Computed values

GGA-PBEsol run on MgCd3S4 (P3m1), +3% uniaxial strain along [0001], other dimensions held finished: energy relative to the unstrained structure = 6.147 meV/atom, tension-positive uniaxial stress = 2.699 GPa
MACE-MPA-0+D3(BJ) (machine-learned potential) run on 2H-tungsten diselenide (P63/mmc), +5.4% shear strain between [11-20] and [0001] finished: energy relative to the unstrained structure = 3.098 meV/atom, shear stress σs = 0.797 GPa
revTPSS run on tetragonal zircon bismuth vanadate (I41/amd), +1.6% biaxial strain in the (001) plane, other dimensions held finished: energy relative to the unstrained structure = 4.566 meV/atom, average of the two in-plane principal stresses (tension taken as positive) = 3.454 GPa
WC run on wurtzite beryllium oxide (P63mc), -1% biaxial strain in the (10-10) plane finished: energy relative to the unstrained structure = 2.424 meV/atom, average of the two in-plane principal stresses (tension taken as positive) = -5.026 GPa
WC run on ZnHgTe2 (P3m1), -1.5% biaxial strain in the (11-20) plane finished: energy relative to the unstrained structure = 3.017 meV/atom, average of the two in-plane principal stresses (tension taken as positive) = -1.022 GPa
rVV10 run on Hf2TiS6 (P-3m1), +1% biaxial strain in the (0001) plane finished: energy relative to the unstrained structure = 2.128 meV/atom, average of the two in-plane principal stresses (tension taken as positive) = 1.545 GPa
LDA run on GaAl2As2Sb (Imm2), +3.6% biaxial strain in the (010) plane finished: energy relative to the unstrained structure = 25.88 meV/atom, average of the two in-plane principal stresses (tension taken as positive) = 4.712 GPa
SG4 run on ZnTe (F-43m), +1.2% uniaxial strain along [110] finished: energy relative to the unstrained structure = 0.726 meV/atom, tension-positive uniaxial stress = 0.746 GPa